DFT results

Formula; Space group; System; Functional; Result
alpha-As2Te3; C2/m; W substituting for As (6-fold site), 1 in 12; rVV10; ΔE_sub 1.38 eV
CaPtAl; -; (100) surface slab, about 7 Å thick, with gallium in place of the outermost aluminum; hybrid DFT (HSE06); computed E_gap 0.00 eV